Task: estimate the r2SCAN+U result for Mn3SiO4F2 (space group #62).
Answer: electron effective mass along the b axis 0.45 m0, effective electron mass in the c direction 0.45 m0 and m_e* along a 0.46 m0

Task: estimate the r2SCAN+U result for MgNbMoO6 (space group P42nm).
Answer: electron effective mass in the ab plane 2.7 m0 and effective electron mass in the c direction 1.6 m0

Q: What does r2SCAN+rVV10 give for (NH4)2Nd2(CO3)(C2O4)3·2H2O (space group #2)?
A: The electron effective mass along [01−1] is 2.9 m0 and the effective mass m_n* for electrons 6° away from [011] is 10 m0.

Task: estimate the r2SCAN+U result for Ti4V2O9 (space group #9).
Answer: conduction-band effective mass 2° off the bc-plane normal 9.0 m0, m_e* at 2° from c 14 m0 and electron effective mass along the b axis 14 m0

Task: estimate the r2SCAN+rVV10 result for NaBaNbSe4 (space group P21/m).
Answer: electron effective mass along the b axis 0.60 m0, m_e* at 15° from c 0.93 m0 and conduction-band effective mass 15° off the bc-plane normal 3.4 m0

Task: estimate the r2SCAN+U+rVV10 result for K2MoBr4F2 (space group Fmmm).
Answer: electron effective mass along the b axis 2.6 m0 and m_e* along a 4.6 m0

Task: estimate the r2SCAN+U result for Na2UBr6 (space group #164).
Answer: effective electron mass in the c direction 33 m0

Task: estimate the r2SCAN+rVV10 result for Rb4CaCl6 (space group #167).
Answer: electron effective mass in the ab plane 0.47 m0 and effective electron mass in the c direction 0.44 m0

Q: What does r2SCAN+U give for Li2Mn3GaO8 (space group #12)?
A: The electron effective mass m_e* at 21° from the (001) normal is 1.4 m0, the electron effective mass along the b axis is 1.7 m0 and the electron effective mass along [10−1] is 4.4 m0.

Task: estimate the r²SCAN result for Rb2LiAlF6 (space group #166).
Answer: electron effective mass in the ab plane 0.53 m0 and effective electron mass in the c direction 0.52 m0

Q: What does r2SCAN+U give for In3MoO7 (space group P21)?
A: The electron effective mass m_e* at 3° from the (001) normal is 0.31 m0 and the effective electron mass m*_e (⊥ to that direction) is 0.34 m0.

Q: What does r2SCAN+rVV10 give for C16H14BrNO2 (space group P21)?
A: The electron effective mass along the b axis is 2.0 m0 and the m_e* along a is 12 m0.

Task: estimate the r2SCAN+U result for NiAl2O4 (space group Imma).
Answer: m_e* along a 1.8 m0, electron effective mass along the b axis 1.9 m0 and effective electron mass in the c direction 24 m0

Task: estimate the r²SCAN result for Na3RhF6 (space group P21/c).
Answer: electron effective mass along the b axis 9.1 m0, m_e* at 15° from c 13 m0 and conduction-band effective mass 15° off the bc-plane normal 17 m0

Q: What does r2SCAN+rVV10 give for Cs5AsSe4F2 (space group #38)?
A: The m_e* along a is 0.69 m0, the electron effective mass along the b axis is 1.0 m0 and the effective electron mass in the c direction is 1.2 m0.

Task: estimate the r²SCAN result for LiCuCdF6 (space group P-31c).
Answer: electron effective mass in the ab plane 24 m0

Task: estimate the r2SCAN+U result for MnFeO(BO3) (space group #62).
Answer: electron effective mass along the b axis 2.6 m0, m_e* along a 29 m0 and effective electron mass in the c direction 35 m0

Task: estimate the r2SCAN+rVV10 result for ThSe2 (space group #62).
Answer: effective electron mass in the c direction 0.61 m0, m_e* along a 0.70 m0 and electron effective mass along the b axis 1.0 m0

Q: What does r2SCAN+rVV10 give for PdPaF6 (space group #2)?
A: The m_e* along a is 2.8 m0.

Task: estimate the r2SCAN+U+rVV10 result for KPbCoBr5 (space group #15).
Answer: electron effective mass along the b axis 7.5 m0 and effective electron mass at 5° to the a direction 12 m0

Q: What does r2SCAN+rVV10 give for YAgTe2 (space group #166)?
A: The electron effective mass in the ab plane is 1.0 m0 and the effective electron mass in the c direction is 0.15 m0.

Task: estimate the r2SCAN+U result for BiCr3(BO3)4 (space group #155).
Answer: electron effective mass in the ab plane 3.2 m0 and effective electron mass in the c direction 4.2 m0

Q: What does r2SCAN+rVV10 give for AgTe (space group #62)?
A: The electron effective mass along the b axis is 0.12 m0, the m_e* along a is 0.31 m0 and the effective electron mass in the c direction is 0.74 m0.

Task: estimate the r2SCAN+rVV10 result for CaAl2Te4 (space group #66).
Answer: m_e* along a 0.28 m0, effective electron mass in the c direction 0.34 m0 and electron effective mass along the b axis 0.35 m0

Task: estimate the r²SCAN result for CsLaTiO4 (space group P21/m).
Answer: electron effective mass along the b axis 0.76 m0, effective electron mass at 12° to the a direction 1.0 m0 and electron effective mass m_e* at 12° from the (001) normal 1.6 m0

Task: estimate the r²SCAN result for Rb2NaGaO3 (space group #12).
Answer: m_e* at 9° from c 0.41 m0 and effective electron mass m*_e (⊥ to that direction) 0.38 m0

Q: What does r2SCAN+U give for Na2NiMnO4 (space group P2/m)?
A: The electron effective mass along the b axis is 0.89 m0, the effective mass m_n* for electrons 2° away from [101] is 1.7 m0 and the electron effective mass along [10−1] is 4.1 m0.

Q: What does r²SCAN give for FrPuO4 (space group #123)?
A: The electron effective mass in the ab plane is 1.1 m0.

Q: What does r2SCAN+rVV10 give for C8H7NO2 (space group #4)?
A: The electron effective mass along the b axis is 4.8 m0, the effective electron mass at 27° to the a direction is 22 m0 and the effective mass m_n* for electrons 15° away from [101] is 27 m0.

Q: What does r2SCAN+rVV10 give for CsKB2Br8 (space group #147)?
A: The electron effective mass in the ab plane is 1.6 m0 and the effective electron mass in the c direction is 1.7 m0.

Q: What does r²SCAN give for KPrCr2O8 (space group #164)?
A: The electron effective mass in the ab plane is 1.7 m0 and the effective electron mass in the c direction is 23 m0.

Q: What does r²SCAN give for KNa3Au2P2 (space group Pm)?
A: The electron effective mass along the b axis is 0.098 m0, the m_e* at 3° from c is 0.48 m0 and the conduction-band effective mass 3° off the bc-plane normal is 0.81 m0.